Calculated properties

We ran HISS on a Ge dangling bond (backed by three Ge) near the interface of Al2O3 on Ge(001) (0.6 Å into the Ge from interface 2, the lower (001) face of Ge against Al2O3, total charge +1, reaction: Ge-H + H on an anion → bare Ge + H2) (remark: one path at one site in one model; the end was held apart, and is no minimum; not checked against measurements) and found that its product-state energy referenced to the neutral dangling bond alone, gaseous H$_{2}$ and a hole at the valence band edge of Ge is 0.20 eV.
When a Ge dangling bond (backed by three Ge) near the interface of GeO2 on Ge(001) (0.9 Å into the Ge from interface 1, total charge +1, reaction: Ge-H + H on an anion → bare Ge + H2) is calculated with r²SCAN (remark: one path at one site in one model; the end is hardly a minimum; a lower spin state wasn't relaxed; not checked against measurements), the product-state energy referenced to the neutral dangling bond alone, gaseous H$_{2}$ and a hole at the valence band edge of Ge is 0.55 eV.